Calculated properties

1. Mn$_{9}$CoPt$_{2}$ in P$\bar{3}$m1, trigonal: PBEsol+DMFT (remark: not the ground state) largest lasting moment of a d shell in the paramagnet 1.454 μB, largest instantaneous moment of a d shell 2.468 μB, mass enhancement of the quasiparticles 2.430
2. CoSi in Immm, orthorhombic: PBEsol+DMFT largest lasting moment of a d shell in the paramagnet 0.142 μB, largest instantaneous moment of a d shell 1.327 μB, mass enhancement of the quasiparticles 1.317
3. Ag$_{3}$CoAl$_{4}$ in P4/mmm, tetragonal: PBEsol+DMFT largest lasting moment of a d shell in the paramagnet 0.330 μB, largest instantaneous moment of a d shell 1.330 μB, mass enhancement of the quasiparticles 1.288
4. Ta2NiIrPt2Zn2 in C222: PBEsol+DMFT largest lasting moment of a d shell in the paramagnet 0.248 μB, largest instantaneous moment of a d shell 1.014 μB, mass enhancement of the quasiparticles 1.270
5. TaVGa$_{2}$ in Pm, monoclinic: PBEsol+DMFT largest lasting moment of a d shell in the paramagnet 0.186 μB, largest instantaneous moment of a d shell 1.883 μB, mass enhancement of the quasiparticles 1.229
6. LaMnFeGe$_{2}$ in I$\bar{4}$m2, tetragonal: PBEsol+DMFT largest lasting moment of a d shell in the paramagnet 3.233 μB, largest instantaneous moment of a d shell 3.463 μB
7. ZrVGe in I4/mmm, tetragonal: PBEsol+DMFT largest lasting moment of a d shell in the paramagnet 0.233 μB, largest instantaneous moment of a d shell 1.880 μB, mass enhancement of the quasiparticles 1.234
8. LuNi4Ge in F-43m, on the lattice of LuNi4Sn: PBEsol+DMFT largest lasting moment of a d shell in the paramagnet 0.118 μB, largest instantaneous moment of a d shell 1.024 μB, mass enhancement of the quasiparticles 1.530
9. V$_{2}$PdAuS$_{4}$ in P$\bar{3}$m1, trigonal: PBEsol+DMFT largest lasting moment of a d shell in the paramagnet 0.217 μB, largest instantaneous moment of a d shell 1.815 μB, mass enhancement of the quasiparticles 1.323
10. layered LiRhO$_{2}$: PBEsol+DMFT largest lasting moment of a d shell in the paramagnet 0.030 μB, largest instantaneous moment of a d shell 0.987 μB
11. HfTiN2 in P-3m1: PBEsol+DMFT largest lasting moment of a d shell in the paramagnet 0.089 μB, largest instantaneous moment of a d shell 1.418 μB, mass enhancement of the quasiparticles 1.098
12. CaRhSi$_{5}$ in P4/mmm, tetragonal: PBEsol+DMFT largest lasting moment of a d shell in the paramagnet 0.014 μB, largest instantaneous moment of a d shell 1.148 μB, mass enhancement of the quasiparticles 1.010
13. BaSr$_{3}$Co$_{2}$Pd$_{2}$N$_{2}$ in Fmmm, orthorhombic, +1% biaxial strain in (010), no Poisson relaxation: PBEsol+DMFT largest lasting moment of a d shell in the paramagnet 1.678 μB, largest instantaneous moment of a d shell 2.017 μB
14. NiSn in Pmmn: PBEsol+DMFT largest lasting moment of a d shell in the paramagnet 0.038 μB, largest instantaneous moment of a d shell 0.944 μB, mass enhancement of the quasiparticles 1.190
15. BaCaNiSbO$_{6}$ in F$\bar{4}$3m, cubic: PBEsol+DMFT largest lasting moment of a d shell in the paramagnet 0.627 μB, largest instantaneous moment of a d shell 1.371 μB, mass enhancement of the quasiparticles 2.323
16. Co$_{2}$ZnSn in Fm$\bar{3}$m, cubic, biaxially strained by +0.8% in the (110) plane: PBEsol+DMFT largest lasting moment of a d shell in the paramagnet 0.282 μB, largest instantaneous moment of a d shell 1.361 μB, mass enhancement of the quasiparticles 1.665